Computed values

According to HSE06, Sc2MgO in R-3m has a computed Eg of 0.00 eV.